According to vdW-DF3-opt2, Zn3SeTe2 (Cc) (remark: doubtful: it includes the strain energy of another functional's geometry) has an energy of formation of -0.48 eV per atom. At the DFT-PBEsol level, Pd6Si (P4/mmm) (at 4 GPa) shows a volume of 14.5 Å³ per atom.